First-principles data

Within r2SCAN+rVV10, the band of the bend of OH bonded to two Zr (the highest in wavenumber of 4 such; 4 modes per cell) on ZrO₂(001) (monoclinic, hydroxylated, 7.5 bridging OH/nm²) (1.1 nm² cell) (remark: such values missed their lab check in r2SCAN+rVV10) is found to have a harmonic band position averaged over modes with intensities as weights of 1036 1/cm and a harmonic vibrational frequency upon H-to-D isotopic substitution of 750 1/cm.

a Si dangling-bond site (neighbours: two O, one Ge) near the SiO₂-on-Ge(001) interface (1.1 Å into the amorphous SiO2 from interface 2, total charge 0, reaction: Si• + HCl → Si-Cl + H) was studied in r2SCAN+rVV10 (remark: one path at one site in one model; the products have a lower arrangement; not checked against measurements), where its reverse barrier equals 0.20 eV and its energy of reaction (final minus initial state) equals 0.08 eV.

N vacancy in the vicinity of the a-Si₃N₄/a-Al₂O₃ interface (5.2 Å into the amorphous Si3N4 from interface 2, at a site bonded to 3 Si, Fermi level at the VBM of amorphous Si3N4, against N2 molecules) was studied in HISS (remark: one site in one model; the defect moves or rebonds away from this site; its rebonding leaves an atom further out short of a bond; not converged with the cell's size; not checked against measurements), where its ΔE_f, charge state +3 equals -4.21 eV.

Within rev-vdW-DF2, the reaction CH3C(CH3)NC(CH2)NCH(CH2)CH2* → CH3C(CH2)NC(CH2)NCH(CH2)CH2* + H* on Ni/Si-terminated NiSi(010) (axes b < a < c) is found to have a d(C–H) at the transition state for the bond being cleaved of 1.54 Å, a TS imaginary mode frequency with a frozen slab (absolute value) of 856 1/cm, a q_ads(TS), net Bader charge of -2.40 e and a ZPE correction to the forward barrier of -0.15 eV.

The recoil ejection of MoCl2 from the surface of monolayer of MoS2, then modified (S replaced by Cl: 2.9 per nm²) (kick along the outward normal to the group MoCl2 as a whole with ligands that it shared with its neighbours, which has 4 Mo-S and 4 Cl-Mo bonds to the surface and whose Mo lies 1.90 Å below the highest atom, 1.40 nm² cell at 0 K, one trajectory after a recoil of 13.12 eV) was studied in r2SCAN molecular dynamics, where its max. displacement in the slab as the MoCl₂ group gets clear equals 3.57 Å.

Within binary-encounter-Bethe (BEB) theory on G0W0 levels//ωB97X-D3(BJ), gaseous SiPh (name: phenylsilicon) (remark: not checked against measurements) is found to have a ⟨σ_ion v⟩ for Maxwellian electrons at kT_e = 2 eV of 1.3e-15 m³/s, a ⟨σ_ion v⟩ for Maxwellian electrons at kT_e = 3 eV of 7.2e-15 m³/s, a ⟨σ_ion v⟩ for Maxwellian electrons at kT_e = 5 eV of 3.5e-14 m³/s and a ⟨σ_ion v⟩ for Maxwellian electrons at kT_e = 10 eV of 1.5e-13 m³/s.

Within RPBE//r2SCAN+rVV10, the reaction Hf(OCH3)* + F* + Si(CH3)3(OCH3)(g) → Hf(OCH3)2* + SiF(CH3)3(g) at a top Hf atom (originally bonded to 6 F) on (1̄11)-oriented HfF₄ surface (1.78 nm² cell) (remark: not checked against measurements; a state may be metastable) is found to have an energy of reaction for ligand uptake of 0.02 eV.

The band of the O-H stretch of hydrogen-bonded OH bonded to Si (the higher in wavenumber of 2 such; one mode per cell) at the reacting site after the step Hf-O-H* + AlMe3 → Hf-O-AlMe2* + CH4 (earlier: HfCl4 binds at O-H and loses Cl as HCl, then H2O replaces the grafted group's Cl with OH, releasing HCl (three times)) on Q³ α-cristobalite SiO₂(101) surface (4.9 SiOH nm⁻²) (1.6 nm² cell) was studied in r2SCAN+rVV10 (remark: such values missed their lab check in r2SCAN+rVV10; the product may have lower forms; rough for a hydrogen-bonded group), where its Morse-corrected vibrational frequency equals 3304 1/cm.

Within r2SCAN on HSE06 geometries, the complex formed by a Mo dopant on an In site and an In vacancy in c-In₂O₃ (charge +1, spin 1/2, on the In site with 6 O at a mean 2.18 Å and the In site with 6 O at a mean 2.19 Å, about C1 symmetry, nucleus: O with 4 In at 2.16 to 2.22 Å, 2.66 Å from the atom with the most spin) (remark: this charge is never the stable one) is found to have a net spin within the atom's Voronoi cell of 0.075 electrons.

Within RPBE//rev-vdW-DF2, SiH₄(a) → SiH₃(a) + H(a) on the Rh(111) surface with a preadsorbed fluorine density of 11.9 atoms/nm² (1.01 nm² cell) (remark: not checked against measurements; it may split as it lands; an adsorbed state may be short-lived) is found to have an energy change of the surface reaction, each species adsorbed on its own of 0.95 eV.

A Mg dopant on a Si site in 3C-SiC (F4̄3m, cubic) (3C polytype, charge 0, spin 1, about C3v symmetry, nucleus: Si with 4 C at 1.86 to 1.89 Å, 1.86 Å from the atom with the most spin, mean of 6 alike) was studied in PBEsol on HSE06 geometries, where its net spin within the atom's Voronoi cell equals 0.010 electrons.

Within DFT-r2SCAN, Sc on Hf's site in HfZrO4 (P21) (an ordered alloy) is found to have a number of singly occupied orbitals in the +1 charge state of 0.0, a number of singly occupied orbitals in the 0 charge state of 1 and a number of singly occupied orbitals in the -1 charge state of 0.0.

Within DFT-r2SCAN, a Zn atom (bonded to 6 O; 3.60 Å from the defect) at interstitial H (charge -1; as H on metal; nearest metals Ga at 1.5 Å, Zn at 2.4 Å, Ga at 2.5 Å, Ga at 2.9 Å and Ga at 3.3 Å) in Ga-Zn-O in the amorphous phase (Ga:Zn at. ratio 2:1) (remark: such values missed their lab check; a learned potential made the glass; usually not the lowest form at this charge) is found to have a C_Q(⁶⁷Zn) of -23.8 MHz and a η_Q of 0.19.

layered hexagonal AlN alloyed with Ca and Ti (16.7% and 16.7% of the cation sublattice, respectively), flat layers imposed (clamped to the wurtzite phase's (0001) plane at 0% biaxial strain, one quasi-random Al32Ca8Ti8N48 cell) was studied in HSE06 on r2SCAN+rVV10 geometries (remark: not checked against measurements), where its energy referenced to the wurtzite film equals 336.9 meV per formula unit.

An O atom (bonded to 1 In and 3 Zn; 3.39 Å from the defect) at an O vacancy (charge 0; the missing O was bonded to 1 In and 3 Zn; nearest metals Zn at 1.7 Å, Zn at 1.8 Å, In at 2.2 Å, Zn at 2.7 Å and In at 3.0 Å) in In-Zn-O in the amorphous phase (In:Zn at. ratio 1:2) was studied in DFT-r2SCAN (remark: such values missed their lab check; a learned potential made the glass; it may ionize in a larger cell; includes a lasting rearrangement of the glass; the sign means little, as η is near 1), where its NQCC C_Q for ¹⁷O equals 2.10 MHz and its η_Q equals 0.93.

the N_O defect near the interface of SiO₂ with the polar faces of GaN (2.0 Å into the amorphous SiO2 from interface 2, the N face, (000-1), of GaN against SiO2, at a site bonded to 1 Ga + 1 Si) was studied in HISS (remark: one site in one model; the same calculation in HSE06 missed its lab check), where its effective electron correlation energy, U_eff, of the defect in charge state +1 equals 0.63 eV and its effective electron correlation energy, U_eff, of the defect in charge state 0 equals 0.62 eV.

Si₃H₈* + Cl* → SiH₃SiH₂SiH₂* + HCl* on Si-terminated tetragonal MoSi₂(112) at a precoverage of 8.1 Cl/nm² (1.24 nm² cell) was studied in harmonic transition-state theory on optB88-vdW//rev-vdW-DF2 (remark: the same calculation in rev-vdW-DF2 missed its lab check on clean surfaces' barriers; the surface itself rearranges; the layer has a lower arrangement that the search missed; the barrier may be too high, as the path starts above the reactants' lowest state; the layer rearranges into a higher form than its reference, and a lower one may exist; may include a further rebuilding of the surface), where its base-10 logarithm of the per-site forward rate constant in s⁻¹ at 200 °C and unit coverages equals -10.6, its base-10 logarithm of the per-site forward rate constant in s⁻¹ at 300 °C and unit coverages equals -6.5 and its base-10 logarithm of the per-site forward rate constant in s⁻¹ at 400 °C and unit coverages equals -3.7.

the gas-phase silylation Mo(CH2CHCH2)Cp(CO)2 + SiHCl3 → Mo(SiCl3)Cp(CO)2 + CH3CHCH2 was studied in r2SCAN-D4//ωB97X-D3(BJ) (remark: not checked against measurements; an atom bridges the metal and another atom in the product), where its enthalpy change from reactants to products at 298 K equals 37.9 kJ mol⁻¹.

nitrogen substituting for oxygen near the interface of amorphous SiO₂ on amorphous InGaZnO₄ (3.0 Å into the amorphous InGaZnO4 from interface 1, at a site bonded to 1 Ga + 1 In + 2 Zn) was studied in HISS (remark: one site in one model; includes a wider rearrangement of the stack; not converged with the cell's size; its depth differs with its charge; the same calculation in HSE06 missed its lab check), where its effective electron correlation energy, U_eff, of the defect in charge state +1 equals 1.39 eV and its effective electron correlation energy, U_eff, of the defect in charge state 0 equals -0.74 eV.

Within G0W0@ωB97X-D3(BJ)//ωB97X-D3(BJ), gaseous AsHEt (name: ethylhydridoarsenic) (remark: not checked against measurements) is found to have an IE of occupied level 7, numbered from the top with degenerate levels merged of 15.0 eV, an IE of occupied level 8, numbered from the top with degenerate levels merged of 15.7 eV, an IE of occupied level 9, numbered from the top with degenerate levels merged of 18.1 eV, an IE of occupied level 10, numbered from the top with degenerate levels merged of 18.9 eV, an IE of occupied level 11, numbered from the top with degenerate levels merged of 20.9 eV and an IE of occupied level 12, numbered from the top with degenerate levels merged of 21.1 eV.

SiMe3(NMe2) adsorbed on Ge(110), with one H on each top Ge atom (coverage 0.74 per nm², intact) was studied in ωB97M-V//r2SCAN+rVV10 (remark: not checked against measurements), where its adsorption energy, defined as E(adsorbate/surface) − E(surface) − E(free adsorbate) equals -0.50 eV.

The reaction PH3(g) + CH3* → PH2* + CH4(g) (exchange with a surface group; the molecule's H atom bonds to the surface group's C atom, and the rest of the molecule stays on the surface) at a surface Ga atom on otherwise clean A-face GaAs(111) in the 2×2 reconstruction (a neighbouring As bears H, 1.66 nm² cell) was studied in HSE06-D3(BJ)//r2SCAN+rVV10 (remark: not checked against measurements), where its ΔE‡ (from the adsorbed state) equals 1.14 eV, its transition state energy with respect to the isolated reactants equals 0.39 eV and its E_a,rev (from adsorbed products) equals 1.43 eV.

Within DFT-r2SCAN, an O atom (bonded to 2 In and 2 Ga; 3.25 Å from the defect) at an O vacancy holding two H (charge +2; as one H on metal and a hydroxyl; the missing O was bonded to 3 In and 1 Ga; nearest metals In at 2.1 Å, Ga at 2.2 Å, In at 2.2 Å, In at 2.5 Å and In at 3.4 Å) in In-Ga-O in the amorphous phase (In:Ga at. ratio 3:1) (remark: such values missed their lab check; a learned potential made the glass) is found to have a NQCC C_Q for ¹⁷O of 0.93 MHz and a η_Q of 0.72.

Within DFT-PBEsol, wurtzite Zn₀.₆₇Mg₀.₃₃O with 8.33% of the anions replaced by S (stress-free, one quasi-random Zn32Mg16O44S4 cell) (remark: not checked against measurements) is found to have a c-axis longitudinal speed of sound under open-circuit conditions of 6.64 km s⁻¹.